According to HSE06+D3(BJ)//r2SCAN+rVV10, Cr/1T-PtS2 monolayer (single adatom) (remark: the same calculation in r2SCAN+rVV10 missed its lab check on metal adatoms) has an E_ads (vs. isolated atom, negative = bound) of -1.798 eV. According to harmonic transition-state theory on optB88-vdW//rev-vdW-DF2, the surface reaction H2* → 2 H* over the Al-terminated (100) plane of NiAl (remark: the same calculation in rev-vdW-DF2 missed its lab check on barriers) has a decadic logarithm of the forward rate coefficient in s⁻¹ at 200 °C of 8.0, a decadic logarithm of the forward rate coefficient in s⁻¹ at 300 °C of 8.3, a decadic logarithm of the forward rate coefficient in s⁻¹ at 400 °C of 8.5, a log10 of the reverse rate coefficient in s⁻¹ per surface site at 300 °C, for unit coverages of the reacting species of 2.2 and a common logarithm of the reaction probability per molecule striking the surface from the gas at 300 °C of -2.8. At the CCSD(T)//ωB97X-D3(BJ) level, the gas-phase dissociative ionization e⁻ + Si(OH)2(OEt)2 → Si(OH)(OEt)2⁺ + OH + 2 e⁻ (remark: not checked against measurements) shows a thermochemical threshold E_th(0 K) of 11.98 eV. According to r2SCAN on r2SCAN+rVV10 geometries, a surface O atom (bonded to H and Al, and to Hf of the adsorbate; accepting an H bond from N, donating an H bond to O; level with the adsorbate-free surface's top heavy atom) beside reacted Hf(NMe2)4 (split into C6H18HfN3 (on O) and C2H7N (with H from the slab, with no bond to the surface)) on AlN(10-10) with coadsorbed OH and H, one on each first-layer Al and N atom, respectively (at a coverage of 1.08/nm²) (remark: the surface is metastable, as it has a lower form; other products may be lower) has a ground-state QTAIM charge of O of -1.46 e and an O Bader charge (core-hole state, incl. hole charge) of -0.89 e. According to PBEsol on rescaled r2SCAN geometries, a free-standing 1.1 nm thick (100) film of CoSi (space group P213) (20 atomic layers, both faces Co/Si-terminated and cut 0.87 Å above the next Co/Si layer, with 5.2 N atoms/nm² adsorbed in an ordered layer on the top face, 300 K, current along the less conductive in-plane <100> axis) (remark: not checked against measurements; functionals differ widely on its moments) has a ballistic conductance normalised to width of 3.42 G₀/nm, a ballistic conductance per unit cross-sectional area of 0.242 ×10¹⁵ S/m², a ballistic conductance per unit area normalised by its bulk value of 3.20, a fraction of bulk conductivity at the same constant scattering time of 2.37, a percentage of ballistic conductance carried by majority-spin electrons of 56 % and a ballistic conductance relative to the clean film along the same crystal direction of 0.717. At the RPBE//rev-vdW-DF2 level, Al(C2H5)3* on Al/Cu-terminated η2-CuAl(001), Miller indices in the b < c < a setting (remark: the same calculation in rev-vdW-DF2 missed its lab check; some starts fell apart, so it may be short-lived) shows a binding energy to the surface (negative if bound) of -0.22 eV and an E_form (ref. Al(s), CH4(g), H2(g)) of 4.74 eV. According to PBEsol on HSE06 geometries, the P-Al pair (P_Si–Al_Si) in zircon-type HfSiO4 (charge -1, spin 1/2, about C1 symmetry, nucleus: Al with 4 O at 1.72 to 1.73 Å, part of the defect, 3.75 Å from the atom with the most spin) (remark: this charge is never the stable one; the isotropic part lacks core polarization) has an isotropic ²⁷Al HFCC of -0.16 MHz and a ²⁷Al dipolar hyperfine coupling b (A_∥ = a_iso + 2b) of 0.23 MHz. At the HSE06 ΔSCF on r2SCAN+rVV10 geometries level, a C atom (bonded to 3 H and B; C-B 1.62 Å) of intact adsorbed BMe3 on pristine (0001) facet of α-phase Al2O3 (at a coverage of 0.73/nm²) (remark: not checked against measurements) shows a core-level C 1s binding-energy shift (relative to C bonded to 3 H and B in gaseous BMe3) of -1.41 eV.